Simulation summary

According to PET-OMAD-S (machine-learned potential), B3CHf4 [Pm-3m] has a bulk modulus of 189 GPa. At the DFT-r2SCAN level, BaGa5Ir2 [Immm] (at the lattice parameters of BaNi2Ga5) shows a bulk modulus of 105 GPa. According to PET-OMat-S (machine-learned potential), TiTa2Se4 [C2/m] has a bulk modulus of 90 GPa. At the DFT-PBEsol level, CaGaZn2 [R-3m] shows a bulk modulus of 50 GPa. According to DFT-HSE06, Zr4Ga3Al [Pmm2] has a bulk modulus of 120 GPa. According to MACE-MPA-0 (machine-learned potential), OPu [R-3m] (remark: doubtful) has a bulk modulus of 149 GPa. At the SevenNet-l3i5 (machine-learned potential) level, CsBrF2 [R-3m] (remark: doubtful: it relaxed to a cell whose proportions differ from the given one's by over 8%) shows a bulk modulus of 7 GPa. According to DFT-r2SCAN, RbTlSc2S4 [P-6m2] has a bulk modulus of 54 GPa. According to PET-OMAD-S (machine-learned potential), Al2Pd3Sn3 [R-3m] has a bulk modulus of 99 GPa. According to PET-OMAD-S (machine-learned potential), MgS2Sc [R-3m] has a bulk modulus of 88 GPa. According to DFT-r2SCAN, AuMg2Sc2 [I4/mmm] has a bulk modulus of 61 GPa. According to DFT-HSE06, CaGeNi2Si [P4/nmm] has a bulk modulus of 112 GPa. According to DFT-HSE06, Sc4AgCu2Zn [R-3m] has a bulk modulus of 85 GPa. According to r2SCAN+D3(BJ), BrI5Zr2 [Amm2] (at the lattice parameters of Zr2I5Cl) (remark: doubtful: a control may not isolate what it is meant to, or may not be quite as described) has a bulk modulus of 12 GPa. At the DFT-r2SCAN level, BrClCs6O2 [Cmmm] (at the lattice parameters of Rb6O2ClBr) shows a bulk modulus of 35 GPa. At the MACE-MPA-0 (machine-learned potential) level, Ba4O3 [R-3m] shows a bulk modulus of 32 GPa. According to DFT-PBEsol, CuSbN2 [I-42d] has a bulk modulus of 143 GPa. According to rVV10, C6H8As2 [P2_1/c] has a bulk modulus of 13 GPa. At the DFT-r2SCAN level, CdPd3 [Pm-3m] shows a bulk modulus of 154 GPa. According to MACE-MPA-0+D3(BJ) (machine-learned potential), Br6HfLi2 [P-31m] has a bulk modulus of 18 GPa. At the DFT-HSE06 level, Ni2PtSc4Sn [R-3m] shows a bulk modulus of 110 GPa. At the MACE-MPA-0 (machine-learned potential) level, NbPtSi [Imma] shows a bulk modulus of 213 GPa. At the DFT (LDA) level, Rb2PdO2 [Immm] shows a bulk modulus of 70 GPa. At the DFT-r2SCAN level, Ag2Au3MgSc [C2] shows a bulk modulus of 108 GPa. According to DFT-PBEsol, Cu8IrNi2Ru [I4/mmm] has a bulk modulus of 205 GPa. At the DFT-r2SCAN level, hexagonal AlGdPd shows a bulk modulus of 97 GPa. According to DFT-r2SCAN, AgCu2Ga [P4/mmm] (at the lattice parameters of AuCu2Ag) has a bulk modulus of 98 GPa. At the MACE-MPA-0 (machine-learned potential) level, O4SbY [I4_1/amd] shows a bulk modulus of 117 GPa. According to PET-MAD-S 1.6 (machine-learned potential), HfTaW2 [Fm-3m] has a bulk modulus of 183 GPa. At the DFT-PBEsol level, AlCNi2Ru [P4/mmm] shows a bulk modulus of 242 GPa. At the DFT-PBEsol level, MgScAg2 [P4/mmm] shows a bulk modulus of 78 GPa. According to SevenNet-0 (machine-learned potential), In2Al3N3P2 [R3m] (remark: doubtful: it relaxed to a cell whose proportions differ from the given one's by over 8%) has a bulk modulus of 81 GPa.